Simulation summary

| Formula | Space group | Case | Theory | E_rel (reference: C2/m ordering, 65% unlike pairs) [meV/atom] |
|---|---|---|---|---|
| monoclinic WSeS | C2/m, monoclinic | C2/m ordered phase, 55% dissimilar pairs | HSE06+D3 | 1.581 |